Calculated properties

compound; functional; remark; energy of the quartet relative to the doublet [kJ/mol]
gaseous Ru(CH3N(CH3)NH)F4; r²SCAN-D4//ωB97X-D3(BJ); "the quartet is spin-contaminated, so the true gap may be twice this; spin-contaminated; a ground state's spin is unsure"; -8.1